First-principles data

[HSE06 (relaxed in HSE06)] (O2)_i in low-density a-InGaZnO4 (ρ = 4.75 g cm⁻³), site next to a void, relaxing at q = 0 to triplet O2 with no O–metal bonds (remark: a learned potential made the glass; not checked against measurements, and a related check on crystals missed; one site in one model): E_CBM - E(2-/-) = 0.18 eV